Q: What does DFT (PBEsol) give for a Co_Al center in delafossite cuprous aluminate (R3̄m) (1 in 16)?
A: The substitution energy E_sub is 4.7 eV.

Q: What does r2SCAN+SOC give for a Pt_Pd center (site 2 of 5) in tetragonal HfPd₁₂In₃ (P4/mmm) (1 in 24) (remark: doubtful: it includes the strain energy of another functional's geometry)?
A: The substitution energy E_sub is 0.1 eV.

Task: estimate the DFT (PBEsol) result for a S_As center (site 3 of 5) in trigonal In₂Ga₆As₅Sb₃ (P3m1) (1 in 15).
Answer: substitution energy E_sub 0.2 eV

Q: What does DFT (PBEsol) give for a Cr_W center in orthorhombic HfWSi (Pnma) (1 in 8)?
A: The substitution energy E_sub is 0.2 eV.

Task: estimate the HSE06 hybrid DFT result for a Cd_Sn center (site 2 of 3) in tetragonal Ba₂Rh₃IrSn₄ (P4̄m2) (1 in 16).
Answer: substitution energy E_sub 0.7 eV

Task: estimate the MACE-MPA-0 (machine-learned potential) result for a Ba_Cs center in tetragonal Cs₂VCl₄Br₂ (I4/mmm) (1 in 8).
Answer: substitution energy E_sub -2.6 eV

Q: What does r2SCAN+rVV10 give for a Nb_Ta center in monoclinic Sr₂ScTaO₆ (C2/m) (1 in 4)?
A: The substitution energy E_sub is 0.8 eV.

Q: What does MACE-MPA-0 (machine-learned potential) give for an Ag_Sr center (8-fold site) in triclinic Sr₂B₂S₅ (P1) (1 in 8)?
A: The substitution energy E_sub is 4.5 eV.